Simulation summary

| Compound | Space group | Case | Functional | Remark | Result |
|---|---|---|---|---|---|
| Mo4Cr9 | R-3m | - | HSEsol | - | density of states within about 0.4 eV of the Fermi energy 0.673 states/eV per atom |
| chalcopyrite AgAlS₂ | - | Rh dopant on an Al site (Rh(Al)), 1 in 8 | r²SCAN+D3(BJ)-ATM | - | net spin magnetic moment per cell 2 μB; maximum local spin moment 1.145 μB |
| MgSc3In2 | - | (10-10) film, about 9 Å thick ({211} on the underlying cubic axes), with Ga for the outermost In | r2SCAN | - | work function φ 3.51 eV |
| MgZnSn₆O₈ | - | sheet | PBEsol | doubtful: the cell and its end members may not have kept one structure | alloy formation energy referenced to the corresponding MgSn₃O₄ and ZnSn₃O₄ sheets 3.063 meV atom⁻¹ |